Calculated properties

formula, space group, case, functional, remark, result
InAl4As3Sb2, Cm, "(0 1 0) surface, 4.2 Å slab", MS-B86bl, -, CBM depth below vacuum 3.5 eV
Au4InSn2 intermetallic, Pbam, -, PBEsol, -, density of states within about 0.4 eV of the Fermi energy 0.350 states/eV per atom
U3Ru2RhSn3 intermetallic, P-6, -, r2SCAN, doubtful, cell volume per atom 21 A^3/atom
ZnInGa, C2/m, "(001) surface, 11.9 Å film", MVS, "doubtful: the run may have ended in a false, metastable or unconverged electronic or spin state", density of states within about 0.2 eV of the Fermi energy 0.362 states/eV per atom
SnSi3CGe3, Pmm2, "substitutional Al impurity at the Si site (next to 2 C), 16.7% Al doping", r2SCAN, -, lattice parameter along the a axis 3.737 Å; unit-cell parameter b 7.586 Å; unit-cell edge length c 5.502 Å; average of the 2 shortest interatomic distances from the doping site 2.169 Å; ΔV_atom/V_atom 0.587 %
In2GaP2As, Pm, "neutral P vacancy (site 2 of 4), 24-atom cell, from the pure elements", r2SCAN, -, formation energy 2.8 eV
Cs2NiPo2, Immm, "(0 1 0) surface, 8.4 Å slab", vdW-DF-C09, doubtful: it includes the strain energy of another functional's geometry, specific surface energy 0.4 J m-2
Zr2Pd2Ag2InAl, P-4m2, "neutral Al-on-Zr antisite (14-fold site), 32-atom cell, from the pure elements", r2SCAN+SOC, doubtful: it includes the strain energy of another functional's geometry, formation energy 1.3 eV
Se2S, P21, "Sb substituting for Se (site 2 of 2), 1 in 24", PBEsol+D3(BJ), doubtful: it includes the strain energy of another functional's geometry, ΔE_sub 0.5 eV
Mg4Pt2PdAu intermetallic, R-3m, "neutral Mg monovacancy (14-fold site), 32-atom supercell, referenced to the pure elements", rev-vdW-DF2, doubtful: it includes the strain energy of another functional's geometry, formation energy 2.5 eV
Co2AgSn4, R-3m, "(0001) surface, 9.0 Å film", BEEF-vdW, doubtful: it includes the strain energy of another functional's geometry, specific surface energy 0.8 J m-2
Hf2TiGeO8, P2/m, "neutral Ti-on-Hf antisite, supercell of 24 atoms", HSE06, -, mean radial displacement of the defect's first coordination shell (positive outward) -0.085 Å; maximum host-atom displacement 0.120 Å